First-principles data

## Mn9Cu3CN2 (space group P-3m1)
PBEsol results
ρ_calc: 7.627 g cm⁻³
average distance from each atom to its closest neighbor: 2.025 Å
cell length a: 5.301 Å
unit cell dimension c: 6.488 Å
N–neighbour distance averaged over the 6 closest atoms: 1.869 Å
C–neighbour distance averaged over the 6 closest atoms: 1.884 Å